Simulation summary

zinc-blende gallium(III) arsenide (space group F-43m, #216), Sn-on-Ga substitution adjacent to an As vacancy (Sn_Ga–V_As), charge +1, spin 1/2, about Cs symmetry, nucleus: Ga with 4 As at 2.45 to 2.46 Å, 7.85 Å from the atom with the most spin | PBEsol on HSE06 geometries (remark: this charge is never the stable one; the isotropic part lacks core polarization) | gallium-69 contact hyperfine constant: 102 MHz | axial hyperfine coupling constant b of ⁶⁹Ga (with A∥ = a + 2b): 5.62 MHz
wurtzite gallium(III) nitride (space group P63mc, #186), Pb-on-Ga substitution (Pb_Ga), charge -1, atom: Ga with 4 N at 1.89 to 1.97 Å, 3.3 Å from the defect | HSE06 ΔSCF on r2SCAN geometries (remark: such values missed their lab check, which had only other elements) | ΔEB(Ga 2p) relative to the perfect crystal: -0.51 eV
diplatinum silicide (Pt2Si) (space group I4/mmm, #139), free-standing 0.45 nm diameter [100] nanowire, longitudinal transport at 300 K, one 4-atom Pt2Si2 unit per period | RPBE on rescaled r2SCAN geometries (remark: not checked against measurements) | ballistic Landauer conductance at μ − EF = -0.2 eV: 2.26 G₀ | ballistic Landauer conductance at μ − EF = -0.1 eV: 1.11 G₀ | ballistic Landauer conductance at μ − EF = +0.1 eV: 1.43 G₀ | ballistic Landauer conductance at μ − EF = +0.2 eV: 1.98 G₀
B4 zinc(II) oxide, Ag-on-Zn substitution adjacent to a N-on-O substitution (Ag_Zn–N_O), charge +1, spin 1/2, about Cs symmetry, nucleus: O with 4 Zn at 1.94 to 1.98 Å, 4.08 Å from the atom with the most spin, mean of 2 alike | HSE06 (remark: this charge is never the stable one; the ground state is unsure) | isotropic ¹⁷O hyperfine constant A_iso: 9.57 MHz | axial component of the ¹⁷O hyperfine tensor, (A∥ − A_iso)/2: 2.43 MHz | CQ(¹⁷O): -0.75 MHz | η_EFG: 0.37 | Voronoi spin population of the atom: -0.016 electrons | s-projected spin magnetization within the atom's PAW sphere: -0.001 electrons